First-principles data

compound & space group & system & functional & result \\
\hline
SrCrHO2 & P4/mmm & - & DFT-r2SCAN & theoretical least direct gap 0.87 eV \\
triclinic HfTiTa$_2$O$_6$ (hafnium titanium tantalum oxide) & P$\bar{1}$, no. 2 & - & DFT-PBE & volume 14 Å³ per atom \\
trigonal Be$_2$GaC (beryllium gallium carbide) & P$\bar{3}$m1, no. 164 & - & DFT-r2SCAN & formation energy 0.1 eV per atom \\
cubic Os$_2$ZrSi (osmium zirconium silicide) & Fm$\bar{3}$m, no. 225 & no spin & r²SCAN+rVV10 & formation energy -0.4 eV per atom \\